When Al(N(CH3)2)2 adsorbed on Al/Cu-terminated η2-CuAl(001) (axes b < c < a) is calculated with rev-vdW-DF2 (remark: this method missed its lab check), the formation energy (against Al(s), CH4(g), NH3(g) and H2(g)) is 0.90 eV. We ran RPBE//rev-vdW-DF2 on CH3C(CH3)NCCH3 on Al/Cu-terminated θ-CuAl2(101) (remark: the same calculation in rev-vdW-DF2 missed its lab check) and found that its formation energy (against CH4(g), NH3(g) and H2(g)) is 6.33 eV.